DFT results

B3N2P (space group Imm2) by r2SCAN → longest distance from B to its first shell of neighbours 1.667 Å